formula; space group; case; theory; remark; energy of substitution [eV]
Pd3Tl2Se2; R-3m; S substituting for Se, 1 in 8; MS-B86bl; doubtful: it includes the strain energy of another functional's geometry; 0.0
Pt3In2; P63/mmc; Tl substituting for In (site 2 of 3), 1 in 16; SOGGA; doubtful: it includes the strain energy of another functional's geometry; 0.9